First-principles data

Within r2SCAN, Nb at a substitutional site in Ag is found to have a local magnetic moment on the solute atom of 1.7 μ_B and a difference in total spin moment between the defective and perfect supercells, M(defect) − M(perfect) of 2.5 μ_B.

Within r2SCAN, vanadium at a substitutional site in Cu is found to have a local magnetic moment on the solute atom of 2.0 μ_B and a difference in total spin moment between the defective and perfect supercells, M(defect) − M(perfect) of 2.8 μ_B.

Within PBEsol, Ga at a substitutional site in Ni is found to have a local magnetic moment on the solute atom of 0.0 μ_B and a difference in total spin moment between the defective and perfect supercells, M(defect) − M(perfect) of -2.4 μ_B.

W at a substitutional site in hcp Co (space group P6₃/mmc) was studied in RPBE, where its local magnetic moment on the solute atom equals -0.6 μ_B and its difference in total spin moment between the defective and perfect supercells, M(defect) − M(perfect) equals -5.1 μ_B.